Calculated properties

wurtzite GaN, manganese-oxygen pair (Mn_Ga–O_N), charge +1, spin 2, about Cs symmetry, nucleus: Mn with 3 N at 1.93 to 1.94 Å and 1 O at 2.15 Å, part of the defect and with the most spin by HSE06 (remark: transition-metal guests' couplings missed their lab check; the orbital term is left out, and may be large) → ⁵⁵Mn principal hyperfine coupling constant of smallest magnitude -23.4 MHz, ⁵⁵Mn A-tensor principal component (middle by magnitude) -72.2 MHz, strongest principal component of the manganese-55 hyperfine interaction -107 MHz, core-polarization contribution to the ⁵⁵Mn isotropic hyperfine constant -239 MHz